Computed values

Compound & Space group & Case & Method & Remark & Result & observed \\
\hline
Co2Rh2SrBaAs4 & #21 & - & PBEsol & - & E_f -0.7 eV/atom & - \\
Al3BAs2P2 & #42 & - & PBEsol & - & cell volume per atom 19 Å^3/atom & - \\
HIrSSe & #160 & - & MS2 & - & calculated direct gap E_g,dir 1.855 eV & - \\
AlAuCaSi2 & #119 & - & HSE12s & without LO-TO splitting & highest phonon wavenumber at q = 0 (without LO–TO splitting) 467 cm-1 & - \\
LiAg4I5 & #166 & - & r2SCAN & - & CBM effective mass 0.34 m0 & - \\
CdSe & #194 & - & r2SCAN & - & mass per unit volume 6.825 g/cm^3; average nearest-neighbor distance 2.856 Å; cell length a 4.018 Å; lattice parameter c 6.663 Å; mean distance between the cadmium site and the 6 closest atoms 2.856 Å & CdSe (hexagonal, P63mc): density = 5.67 g/cm³ \\
antiperovskite Co4N & - & -1% uniaxial strain along [111] & PBEsol+DMFT & - & largest paramagnetic-state d-shell local moment at long times 1.717 μ_B; maximum instantaneous local moment of a d shell 1.913 μ_B & - \\
VAlNaO4 & #82 & - & HSE06 & - & largest local magnetic moment (spin contribution) 0.786 μ_B & - \\